Calculated properties

Task: estimate the hybrid DFT (HSE06) result for the nitrogen vacancy with an added chlorine atom near the interface of Si3N4 deposited on the polar faces of Al0.25Ga0.75N (1.4 Å from interface 1 on the Al0.25Ga0.75N side, metal-face Al0.25Ga0.75N(0001) in contact with Si3N4) (remark: one site in one model; shallow levels aren't counted).
Answer: stable charge across the gap of Al0.25Ga0.75N 2 e